Calculated properties

With MVS, we obtain for a thin (0001)-oriented layer of Pt2AuSn4 (thickness: approx. 9 Å, indexing: ordered cell, substitution: Ge for outermost Sn) a work function of 4.7 eV.

Calculations on the (100) surface of Mg2Ir2Si in P4/mbm (6.1 Å film) with HSE06 yield a work function of 3.9 eV.